Simulation summary

[r2SCAN+rVV10] Br3 Cl1 Pb1 Rb2 in #71: mean atoms-in-molecules (AIM) charge on Rb = 0.88 e, mean atoms-in-molecules (AIM) charge on Pb = 1.21 e, mean atoms-in-molecules (AIM) charge on Br = -0.74 e, mean atoms-in-molecules (AIM) charge on Cl = -0.75 e
[r2SCAN+rVV10] Cl3 In1 Sn1 in #148: mean atoms-in-molecules (AIM) charge on In = 0.79 e, mean atoms-in-molecules (AIM) charge on Sn = 1.30 e, mean atoms-in-molecules (AIM) charge on Cl = -0.70 e
[r2SCAN+U] Co3 Ni1 O16 P4 in #6: mean atoms-in-molecules (AIM) charge on Ni = 1.56 e, mean atoms-in-molecules (AIM) charge on Co = 1.85 e, mean atoms-in-molecules (AIM) charge on P = 3.87 e, mean atoms-in-molecules (AIM) charge on O = -1.41 e
[DFT-r2SCAN] TaV2Mo in P4/mmm: mean atoms-in-molecules (AIM) charge on Ta = -0.21 e, mean atoms-in-molecules (AIM) charge on V = 0.46 e, mean atoms-in-molecules (AIM) charge on Mo = -0.71 e
[DFT-r2SCAN] Ca2 La1 Mg1 in #99: mean atoms-in-molecules (AIM) charge on Ca = 0.80 e, mean atoms-in-molecules (AIM) charge on La = -0.26 e, mean atoms-in-molecules (AIM) charge on Mg = -1.34 e
[DFT-r2SCAN] YBiO4 in I41/a: mean atoms-in-molecules (AIM) charge on Y = 2.30 e, mean atoms-in-molecules (AIM) charge on Bi = 2.54 e, mean atoms-in-molecules (AIM) charge on O = -1.21 e
[DFT-r2SCAN] Ca2TaNbN4 in P2/m: mean atoms-in-molecules (AIM) charge on Ca = 1.38 e, mean atoms-in-molecules (AIM) charge on Ta = 2.36 e, mean atoms-in-molecules (AIM) charge on Nb = 2.10 e, mean atoms-in-molecules (AIM) charge on N = -1.80 e
[DFT-r2SCAN] Al1 Mg1 Pd2 Sr2 in #72: mean atoms-in-molecules (AIM) charge on Sr = 1.27 e, mean atoms-in-molecules (AIM) charge on Mg = 1.42 e, mean atoms-in-molecules (AIM) charge on Pd = -2.63 e, mean atoms-in-molecules (AIM) charge on Al = 1.30 e
[DFT-r2SCAN] Ge3 Mn2 Ru1 Sc3 in #38: mean atoms-in-molecules (AIM) charge on Sc = 1.55 e, mean atoms-in-molecules (AIM) charge on Mn = 0.27 e, mean atoms-in-molecules (AIM) charge on Ru = -0.99 e, mean atoms-in-molecules (AIM) charge on Ge = -1.40 e
[DFT-r2SCAN] Ag1 Ba5 Pt2 in #140: mean atoms-in-molecules (AIM) charge on Ba = 1.00 e, mean atoms-in-molecules (AIM) charge on Pt = -1.70 e, mean atoms-in-molecules (AIM) charge on Ag = -1.59 e
[DFT-r2SCAN] Au2 Ba6 Ni1 Pd1 in #146: mean atoms-in-molecules (AIM) charge on Ba = 1.02 e, mean atoms-in-molecules (AIM) charge on Ni = -1.53 e, mean atoms-in-molecules (AIM) charge on Pd = -1.59 e, mean atoms-in-molecules (AIM) charge on Au = -1.49 e
[r2SCAN+U] Mn1 O8 S2 in #146: mean atoms-in-molecules (AIM) charge on Mn = 2.10 e, mean atoms-in-molecules (AIM) charge on S = 4.06 e, mean atoms-in-molecules (AIM) charge on O = -1.28 e
[DFT-r2SCAN] Ba2SnGe in P21/m: mean atoms-in-molecules (AIM) charge on Ba = 1.16 e, mean atoms-in-molecules (AIM) charge on Sn = -1.05 e, mean atoms-in-molecules (AIM) charge on Ge = -1.28 e
[r2SCAN+U] Ge1 Na1 Np1 O5 in #15: mean atoms-in-molecules (AIM) charge on Na = 0.91 e, mean atoms-in-molecules (AIM) charge on Np = 2.79 e, mean atoms-in-molecules (AIM) charge on Ge = 2.46 e, mean atoms-in-molecules (AIM) charge on O = -1.23 e
[r2SCAN+rVV10] C8H6S2 in #14: mean atoms-in-molecules (AIM) charge on C = -0.13 e, mean atoms-in-molecules (AIM) charge on H = 0.09 e, mean atoms-in-molecules (AIM) charge on S = 0.25 e
[DFT-r2SCAN] Ag3 Ca2 in #166: mean atoms-in-molecules (AIM) charge on Ca = 1.37 e, mean atoms-in-molecules (AIM) charge on Ag = -0.92 e
[r2SCAN+rVV10] As2 Au3 Ba3 in #63: mean atoms-in-molecules (AIM) charge on Ba = 1.35 e, mean atoms-in-molecules (AIM) charge on Au = -0.77 e, mean atoms-in-molecules (AIM) charge on As = -0.88 e
[DFT-r2SCAN] B1 F4 Tl1 in #62: mean atoms-in-molecules (AIM) charge on Tl = 0.94 e, mean atoms-in-molecules (AIM) charge on B = 2.52 e, mean atoms-in-molecules (AIM) charge on F = -0.86 e
[DFT-r2SCAN] Sc2Pt2GaGe3 in Cm: mean atoms-in-molecules (AIM) charge on Sc = 1.59 e, mean atoms-in-molecules (AIM) charge on Pt = -1.33 e, mean atoms-in-molecules (AIM) charge on Ga = 0.06 e, mean atoms-in-molecules (AIM) charge on Ge = -0.19 e
[r2SCAN+rVV10] K4CdBi2 in C2221: mean atoms-in-molecules (AIM) charge on K = 0.74 e, mean atoms-in-molecules (AIM) charge on Cd = -0.24 e, mean atoms-in-molecules (AIM) charge on Bi = -1.36 e
[DFT-r2SCAN] LaY3Sc in C2/c: mean atoms-in-molecules (AIM) charge on La = -0.18 e, mean atoms-in-molecules (AIM) charge on Y = 0.37 e, mean atoms-in-molecules (AIM) charge on Sc = -0.92 e
[DFT-r2SCAN] Co8 Ga1 in #139: mean atoms-in-molecules (AIM) charge on Co = -0.02 e, mean atoms-in-molecules (AIM) charge on Ga = 0.18 e
[DFT-r2SCAN] P2 Ru3 Sc3 Si1 in #189: mean atoms-in-molecules (AIM) charge on Sc = 1.62 e, mean atoms-in-molecules (AIM) charge on Ru = -0.78 e, mean atoms-in-molecules (AIM) charge on Si = 0.27 e, mean atoms-in-molecules (AIM) charge on P = -1.39 e
[DFT-r2SCAN] Sr2CaIrO6 in Fm-3m: mean atoms-in-molecules (AIM) charge on Sr = 1.66 e, mean atoms-in-molecules (AIM) charge on Ca = 1.54 e, mean atoms-in-molecules (AIM) charge on Ir = 2.34 e, mean atoms-in-molecules (AIM) charge on O = -1.20 e
[r2SCAN+rVV10] In1 La1 Te2 in #160: mean atoms-in-molecules (AIM) charge on La = 1.71 e, mean atoms-in-molecules (AIM) charge on In = 0.55 e, mean atoms-in-molecules (AIM) charge on Te = -1.13 e
[DFT-r2SCAN] Bi1 F1 O3 Te1 in #29: mean atoms-in-molecules (AIM) charge on Bi = 2.13 e, mean atoms-in-molecules (AIM) charge on Te = 2.37 e, mean atoms-in-molecules (AIM) charge on O = -1.24 e, mean atoms-in-molecules (AIM) charge on F = -0.79 e
[DFT-r2SCAN] Au6 Cu1 Sn1 in #123: mean atoms-in-molecules (AIM) charge on Cu = 0.42 e, mean atoms-in-molecules (AIM) charge on Au = -0.21 e, mean atoms-in-molecules (AIM) charge on Sn = 0.82 e
[DFT-r2SCAN] K5NaO3 in C2/m: mean atoms-in-molecules (AIM) charge on K = 0.76 e, mean atoms-in-molecules (AIM) charge on Na = 0.82 e, mean atoms-in-molecules (AIM) charge on O = -1.53 e
[DFT-r2SCAN] Sr8NiIn2 in C2/m: mean atoms-in-molecules (AIM) charge on Sr = 0.89 e, mean atoms-in-molecules (AIM) charge on Ni = -2.23 e, mean atoms-in-molecules (AIM) charge on In = -2.46 e
[r2SCAN+rVV10] Mg1 Sb5 Sc4 in #71: mean atoms-in-molecules (AIM) charge on Sc = 1.58 e, mean atoms-in-molecules (AIM) charge on Mg = 1.61 e, mean atoms-in-molecules (AIM) charge on Sb = -1.59 e
[DFT-r2SCAN] La2Rh3InAs4 in P-4m2: mean atoms-in-molecules (AIM) charge on La = 1.58 e, mean atoms-in-molecules (AIM) charge on Rh = -0.57 e, mean atoms-in-molecules (AIM) charge on In = 0.55 e, mean atoms-in-molecules (AIM) charge on As = -0.50 e
[r2SCAN+U] Fe5 O24 P6 W1 in #1: mean atoms-in-molecules (AIM) charge on Fe = 1.88 e, mean atoms-in-molecules (AIM) charge on W = 3.00 e, mean atoms-in-molecules (AIM) charge on P = 3.90 e, mean atoms-in-molecules (AIM) charge on O = -1.49 e